With GGA-PBEsol, we obtain for the hcp cobalt(0001) surface (5.9 Å film) a DOS within ~0.2 eV of EF of 1.171 states/eV per atom, a spin polarisation near the Fermi level of -74.32 % and a maximum local spin moment of 1.737 Bohr magnetons.
With LDA (VWN), we obtain for the Sn2Li5(0001) surface (space group R-3m) (6.6 Å film) a DOS within ~0.2 eV of EF of 0.424 states/eV per atom.
With GGA-PBE, we obtain for InGaNSb (space group P3m1) a DOS within ~0.2 eV of EF of 0.202 states/eV per atom.
Calculations on the MoTaN(100) surface (space group P4/nmm) (4.6 Å film) with r2SCAN meta-GGA yield a DOS within ~0.2 eV of EF of 0.604 states/eV per atom.